With rSCAN, we obtain for Zr5In3 [Cmmm] (remark: doubtful: it includes the strain energy of another functional's geometry) a formation energy of -0.32 eV per atom.
With DFT-PBEsol, we obtain for Ba3SrI4Br4 [Pm] a formation energy of -2.22 eV per atom.
Calculations on Zn2CdAl3Bi3Te3 [Cm] with AM05 (remark: doubtful: it includes the strain energy of another functional's geometry) yield a formation energy of -0.08 eV per atom.
Calculations on AlB5P5As [Pm] with r2SCAN+D3(BJ) (remark: doubtful: it includes the strain energy of another functional's geometry) yield a formation energy of -0.28 eV per atom.